Simulation summary

Ti4VGe3 (space group I4/mcm), (101) surface, 4.4 Å film
functional: DFT-LDA
near-Fermi-level density of states (DOS, window half-width ≈ 0.2 eV): 1.217 states/eV per atom